Formula	Case	Method	Remark	Result
amorphous form of InGaZnO4	Zn atom (neighbours O at 1.93, 1.97, 2.13 and 2.26 Å; nearest metal Ga at 2.73 Å; 1.88 Å from the defect) at an O vacancy (charge +1; the missing O was bonded to 1 In, 1 Ga and 1 Zn; nearest metals Zn at 1.9 Å, Ga at 2.0 Å, In at 2.6 Å, Ga at 2.6 Å and In at 2.9 Å)	LAK on r2SCAN geometries	a learned potential made the glass; it may ionize in a larger cell; this form is never the stable one in HSE06	s-projected atomic spin population (PAW sphere) 0.016 electrons; α minus β p-electron population in the atom's PAW sphere 0.027 electrons; d-orbital spin population in the atom's PAW sphere 0.016 electrons
V_O near the a-Al2O3/β-Ga2O3(-201) interface	3.3 Å into the β-Ga2O3 from interface 1, total charge +1, reaction: H in the O vacancy → the vacancy + H on a nearby anion	HISS	one path at one site in one model; the products have a lower arrangement; not checked against measurements	reverse reaction barrier 0.61 eV; reaction energy, ΔE 2.09 eV
gaseous AlMe(hfac)	name: (hexafluoroacetylacetonato)(methyl)aluminium	r2SCAN-D4//ωB97X-D3(BJ)	not checked against measurements; a ground state's spin is unsure	adiabatic electron affinity 1.36 eV; VDE of the anion 1.73 eV
H_i defect in amorphous In-Ga oxide, cation ratio In:Ga = 1:2	site average	HSE06 (relaxed in HSE06)	a learned potential made the glass; not checked against measurements; in r2SCAN it would probably ionise first at some sites	lowest barrier for a single H hop between metal atoms, charge state -1 0.91 eV
a free-standing (112) film of 6 cation layers cut from anatase (I41/amd) TiO2	with 1 × (3 O replaced by 2 N) on each face per 29 Å² cell	LDA on r2SCAN+rVV10 geometries	not checked against measurements	surface energy σ (mean of both faces, relative to the crystal and free NH3 and H2O at 0 K) 3.87 J/m^2; net energy cost per swap of 3 O in the bare film for 2 N, supplied by NH3 with loss of H2O (negative if downhill) 5.053 eV; unsigned vacuum potential jump ΔV_vac between opposite faces 0.00 eV
clean W(110)	reaction [I]* + HfCl4 → Cl* + [I]HfCl3* at a full inhibitor layer of iodoethane (bound by EtI → C2H4* + I* + ½ H2; 2.7 per nm²), less one molecule per cell,, 1.48 nm² of surface per supercell	r2SCAN+rVV10	the reference layer relaxed to a lower form	transition-state Hf–I distance (reacting atoms) 3.38 Å; transition-state Hf–Cl distance (reacting atoms) 2.69 Å; transition-state Cl–W distance (reacting atoms) 3.32 Å
gas-phase reaction Ti(NMe2)3(acac) → Ti(NMe2)3 + acac	acac: acetylacetonato	a collision-limit estimate on CCSD(T)//PBE0-D3(BJ)	not checked against measurements	common logarithm of an upper bound on the high-pressure-limit rate constant in s⁻¹ at 200 °C -28.8; common logarithm of an upper bound on the high-pressure-limit rate constant in s⁻¹ at 300 °C -20.2; common logarithm of an upper bound on the high-pressure-limit rate constant in s⁻¹ at 400 °C -14.1
tetragonal molybdenum monoboride	r²SCAN geometry	r2SCAN + spin-orbit coupling + Boltzmann transport with a constant mean free path	not checked against measurements	three-axis average of the transverse orbital MR at a field-mean free path product of 100 T nm 1.1 %; three-axis average of the transverse orbital MR at a field-mean free path product of 1000 T nm 38 %; longitudinal Lorentz-force magnetoresistance Δρ/ρ0 (three-axis mean, B × mean free path = 100 T nm) 0.59 %; longitudinal Lorentz-force magnetoresistance Δρ/ρ0 (three-axis mean, B × mean free path = 1000 T nm) 17 %
amorphous In-Ga-Zn oxide (In:Ga:Zn = 1:3:2)	O atom (bonded to 2 Ga and 1 Zn; 3.51 Å from the defect) at interstitial H (charge -1; as a hydroxyl; nearest metals Ga at 2.3 Å, Zn at 2.5 Å, Ga at 2.8 Å, Zn at 2.8 Å and Ga at 2.9 Å)	LAK on r2SCAN geometries	such values missed their lab check; a learned potential made the glass; metals trap two of the electrons, and in HSE06 such forms are almost never as stable as charge +1	¹⁷O C_Q 5.17 MHz
2-atom Cu cluster on the β-Si3N4(10-10) surface with NH2 and NH groups at 4.5 and 4.5 per nm², respectively	lowest-energy isomer identified, without surface reaction	GGA-PBEsol	the same calculation in r2SCAN+rVV10 missed its lab check; may include a change of the surface itself	energy gain per atom on clustering of isolated adatoms (positive if clustering is favorable) 1.09 eV; dissociation energy for loss of one atom as an isolated adatom 2.19 eV; energy per metal atom referenced to the bulk phase of the metal 1.84 eV; per-atom atomization energy of the supported cluster, to free atoms and the bare surface 2.23 eV
Ru_Ni in NiSi2(111) (Si-terminated, site depth 0.7 Å)	-	RPBE on rescaled rev-vdW-DF2 geometries	the same calculation in rev-vdW-DF2 missed its lab check on pure metals	Ru_Ni defect formation energy (μ_Ru from solid Ru, μ_Ni from ferromagnetic bulk Ni) -0.18 eV; segregation energy E_seg with respect to the same type of site at a depth of 3.8 Å (negative if this site is favoured) 0.20 eV
isolated K⁰–Tc⁰ atom pair	lowest-energy spin-unrestricted solution found	scalar-relativistic Hartree-Fock	unlike r2SCAN's	number of excess majority-spin electrons at a distance of 0.45 Å 2; number of excess majority-spin electrons at a distance of 1 Å 0.00; number of excess majority-spin electrons at a distance of 1.5 Å 2; number of excess majority-spin electrons at a distance of 1.6 Å 2; number of excess majority-spin electrons at a distance of 1.8 Å 4
splitting of the silicon–nitrogen bond of Si(OH)2-NH in the Si(OH)2NH(SiH2NH)2 ring, a molecular model of silicon nitride, on reaction with HF2⁻ in water	3 additional explicit H₂O, etchant at 1 mol L⁻¹, associative reaction path	ωB97M-V/SMD//B3LYP-D4	this method missed its lab check; ωB97M-V's Si-N barriers are far below those from measured etch rates	gas-phase electronic contribution to ΔG‡ at 25 °C -70.6 kJ/mol; ΔΔG‡_solv (continuum model, 25 °C) 49.6 kJ/mol; zero-point energy contribution to the Gibbs free energy of activation at 25 °C 20.6 kJ/mol; thermal enthalpy part of the Gibbs energy barrier at 25 °C -2.5 kJ/mol; -TΔS term in the Gibbs free energy barrier at 25 °C 60.5 kJ/mol
gas-phase dissociation MoCp(allyl) → MoCp + allyl	-	PBE0-D3(BJ)//ωB97X-D3(BJ)	not checked against measurements; a ground state's spin is unsure	D_0 3.61 eV
amorphous In-Ga oxide (In:Ga = 2:1)	O atom (bonded to 2 In and 1 Ga; 2.98 Å from the defect) at an O vacancy holding one H (charge +1; as H on metal; the missing O was bonded to 2 In and 1 Ga; nearest metals In at 1.9 Å, In at 2.1 Å, Ga at 2.6 Å, Ga at 3.1 Å and Ga at 3.3 Å)	r²SCAN	such values missed their lab check; a learned potential made the glass	¹⁷O C_Q 4.92 MHz; quadrupolar asymmetry 0.14
gas-phase ion-pair formation e⁻ + Si(vinyl)Cl2 → SiCl2⁻ + C2H3⁺ + e⁻	-	B2GP-PLYP-D3(BJ)//ωB97X-D3(BJ)	not checked against measurements	thermochemical threshold at 0 K 9.84 eV
180°-twisted (antiparallel) SnSe2 bilayer whose stacking slides from AbC AcB to AbC BaC	biaxial strain ε = +4%, site order: bottom to top, uppercase = anion	rev-vdW-DF2	not checked against measurements; sensitive to the choice of valence shells	energy per unit area required to separate the layers 20.03 meV Å⁻²; sliding activation barrier Ea 38.10 meV per unit cell; interlayer sliding barrier per unit area 2.761 meV Å⁻²; maximum interlayer shear stress 612 MPa
elementary step NH3* → NH2* + H* on Rh(111) precovered with 1.9 cyclopentadienyl groups per nm²	slab area 1.57 × 10⁻¹⁴ cm² per cell	RPBE//rev-vdW-DF2	-	transition-state energy relative to the adsorbed reactant 1.36 eV; reverse barrier referenced to the products adsorbed separately 1.15 eV; apparent activation energy relative to the gas-phase reactant 1.08 eV
gaseous SnMe3Et⁺	doublet, cation of: ethyltrimethyltin	ωB97X-D3(BJ)	-	zero-point energy EZP 4.673 eV
neutral Si–N hydrolysis of Si(NH2)2F-NHSiH3 (Si3N4 cluster model) in water	1 further explicit water, in pure water, associative path	ωB97M-V/SMD//B3LYP-D4	this method missed its lab check; the change with temperature is unreliable; ωB97M-V's Si-N barriers are far below those from measured etch rates	largest free energy barrier at 80 °C measured from the reactants or any preceding minimum 83.4 kJ/mol; lg(k/s⁻¹) per bond from Eyring theory in pure H2O at 80 °C 0.5; largest free energy barrier at 160 °C measured from the reactants or any preceding minimum 97.1 kJ/mol; lg(k/s⁻¹) per bond from Eyring theory in pure H2O at 160 °C 1.2
amorphous In-Ga-Zn oxide (In:Ga:Zn = 1:1:2)	O atom (neighbours Ga at 1.86 Å (which has 4 O), Zn at 1.91 Å (4 O), In at 2.13 Å (3 O); 3.41 Å from the defect) at an O vacancy (charge 0; the missing O was bonded to 1 In, 1 Ga and 2 Zn; nearest metals In at 1.5 Å, Zn at 2.2 Å, Zn at 2.3 Å, Ga at 2.7 Å and Zn at 3.5 Å)	LAK with a full core hole on r2SCAN geometries	such values missed their lab check; a learned potential made the glass	E_onset(with defect) − E_onset(without defect) for the same atom's O K-edge absorption 0.71 eV; O K-edge XAS centroid shift vs. the same atom in the defect-free structure 0.01 eV
the gas-phase ion-pair formation e⁻ + FeF(CO)4 → Fe(CO)4⁺ + F⁻ + e⁻	-	ωB97M-V//ωB97X-D3(BJ)	not checked against measurements; a ground state's spin is unsure	thermochemical threshold at 0 K 7.59 eV
bare TiN(100) versus amorphous SiO2 with 4.1 OH per nm²	initial uptake of HfCl4 after the inhibitor (dimethylamino)trimethylsilane (100 Pa; a layer with a one-molecule gap in each cell wherever it stays), precursor partial pressure 10 Pa	transition-state theory on optB88-vdW//r2SCAN+rVV10 (no better than guessing on published processes)	r2SCAN+rVV10 missed its lab check on sticking probabilities; first steps on ideal surfaces, not a film's selectivity; one patch of a glass that a learned potential made; the slab has a lower form; this approach missed its lab check on selectivity; uptake on SiO2 may be too high; uptake on TiN(100) may be too high	decimal log of the ratio of uptake rates on TiN(100) and on SiO2 at 150 °C 0.4; decimal log of the ratio of uptake rates on TiN(100) and on SiO2 at 250 °C 1.0
(100) germanium with a 2×1 dimer reconstruction and every dimer atom singly Br-terminated	etch step (*Ge)GeBr3 → *GeBr + GeBr2(g) (GeBr2 leaving; once the site has reacted with 2 Br2), simulation box with 1.28 nm² in-plane area	r2SCAN+rVV10	includes the strain of a crowded layer	Ge-Br distance at the transition state (a bond that the reaction forms) 2.62 Å; scissile Ge–Br bond length in the transition structure 2.83 Å; scissile Ge–Ge bond length in the transition-state geometry 2.66 Å
porous OSG low-k dielectric (SiCOH) with Si:CH3 = 3:2 (represented by Si27C18O45H54)	one H2 molecule, at the migration bottleneck of one glass model, centred 2.56 Å from the nearest atom before gas insertion, tightest contact 2.64 Å from guest H to host H	r2SCAN on r2SCAN+rVV10 geometries	not checked against measurements; the glass is a bond-switching model	permeation energy barrier ΔE_perm (top of the easiest pathway through the glass, with the free gas as zero) 0.00 eV; Ea for diffusion (highest transition state on the easiest route through the glass vs. the most stable site) 0.03 eV
clean alpha-phase Al2O3(0001) substrate after WOCl4 adsorption	coverage 0.73 per nm², reacted: split into WOCl2 (on Al and O) and 2 × Cl (on Al), 2 W-Cl bonds opened	HSE06-D3//r2SCAN+rVV10	not checked against measurements; other products may be lower	reactive adsorption energy from the gas (negative if exothermic) -3.44 eV
clean Ru(0001)	reaction Ru(EtCp)(NC4H4) → Ru(EtCp)* + NC4H4* (Ru(EtCp)(NC4H4) = (ethylcyclopentadienyl)(pyrrolyl)ruthenium) at a full inhibitor layer of (dimethylamino)trimethylsilane (bound by SiMe3(NMe2) → SiC5H14N* + ½ H2; 1.9 per nm²), less one molecule per cell,, 1.57 nm² surface unit cell, gas-phase pressure of 10 Pa	transition-state theory on optB88-vdW//r2SCAN+rVV10	not checked against measurements; from a constrained structure, not a true saddle; with estimated vibrations	Arrhenius activation energy for reaction from the adsorbed state (250 °C) 0.87 eV; log10 of the forward rate constant from the adsorbed state (s⁻¹) at 250 °C 4.7; log10 of the back-reaction rate constant in s⁻¹ at 250 °C 2.9; log10 of the forward turnover frequency in s⁻¹ at 250 °C, neglecting the reverse reaction 4.0
[GeF3(OH)3]²⁻ + HF ⇌ [GeF4(OH)2]²⁻ + H2O in water	-	r2SCAN-D4/SMD//B3LYP-D4 with 12 explicit outer waters	not checked against measurements, and ωB97M-V/SMD's mean absolute error on binding constants is 1.8 log units	logarithm of the equilibrium constant (log_10 K) at 25 °C 4.3
amorphous HfO2 with 6.7 OH/nm²	reaction [C3H7O]* + HfCp(NMe2)3 → NMe2* + [C3H7O]Hf(C5H5)(NMe2)2 (HfCp(NMe2)3 = (cyclopentadienyl)tris(dimethylamido)hafnium) at a full inhibitor layer of isopropanol (bound by iPrOH + OH* → C3H7O* + H2O; 5.0 per nm²), less one molecule per cell,, 1.19 nm² of surface per supercell	r2SCAN+rVV10	not checked against measurements; from a constrained structure, not a true saddle; one patch of a glass that a learned potential made	apparent barrier (transition state vs. separated reactants) 3.42 eV; surface reaction barrier starting from the adsorbed state 4.11 eV
PtSe2 monolayer supported on a polar α-In2Se3-like Ga2Se3 monolayer	(1×1)/(1×1) cell, lattice mismatch taken up by the polar layer, its dipole and fourfold-coordinated side facing PtSe2	optB86b-vdW	not checked against measurements	energy per unit area required to separate the layers 20.93 meV Å⁻²; interlayer distance between facing atomic planes 3.030 Å; electrostatic potential jump across the slab, top minus bottom vacuum 0.910 V
wurtzite ZnO with Li replacing Zn at the 180° domain wall on (10-10)	inversion domain boundary of zigzag IDB* type, charge state -1, wall area per defect 101 Å², wall advancing as a flat plane	r2SCAN on r2SCAN+rVV10 geometries	not checked against measurements; uncorrected for its images' field, which can attract the wall	energy barrier for the DW to step through the point defect, easy direction of motion 1.374 eV; Eb (wall step through the defect, harder direction) 1.496 eV; overall energy barrier for the domain wall to pass the defect, easier direction 1.544 eV; overall energy barrier for the domain wall to pass the defect, harder direction 1.554 eV
a free-standing (0001) film of 4 cation layers cut from hexagonal (P-3m1) La2O3	indexed on a 3.9 × 3.9 × 6.1 Å cell, 2×2 cell, with 7 H2O taken up on each face per 53 Å² cell	r2SCAN+rVV10	not checked against measurements; the film left that phase as it relaxed, and what it became depends on the search; the phase may yet survive in DFT	mean bond length of OH bound to 4 cations (inside the film) 2.70 Å; mean Bader charge of OH bound to 4 cations (inside the film) -0.79 e; mean bond length of OH bound to 5 cations (inside the film) 2.76 Å; mean Bader charge of OH bound to 5 cations (inside the film) -0.79 e